DFT results

orthorhombic TiGeO<sub>4</sub> (Cmmm), -0.75% strain applied along the [001] axis / r²SCAN / atomic volume: 9.9 Å^3/atom
tetragonal CuZr<sub>4</sub>Hf (P4/mmm) / GGA-PBEsol / bulk modulus: 107 GPa
Ga2AlB3N2P4 (Cm), +1.5% biaxial strain in the (001) plane, other dimensions held / HSE / lowest optical phonon frequency at Γ (imaginary shown as negative): 105.0 1/cm
trigonal ordered Ba<sub>0.5</sub>Sr<sub>0.5</sub>Si<sub>4</sub>O<sub>9</sub> (P312) / r2SCAN+D3(BJ)-ATM / electron band mass: 0.56 m₀
TiAl2 (P21/m), on the lattice of NiAl2 / r²SCAN / mean nearest-neighbour (NN) spacing: 2.564 Å / mean bond length between the Ti site and its 12 nearest neighbours: 2.658 Å
cubic AuCaBaP (F-43m) / GGA-PBEsol / lowest optical phonon frequency at Γ (imaginary shown as negative): 72.35 1/cm / linear birefringence (e-ray index minus o-ray index): 0.000
Sn7Se5Te2 (R-3m) / GGA-PBEsol / formation energy from the elements: -0.40 eV per atom
hexagonal CoIrV (P6<sub>3</sub>/mmc) / MACE-MPA-0 (machine-learned potential) / lowest optical phonon frequency at Γ (imaginary shown as negative): 93.10 1/cm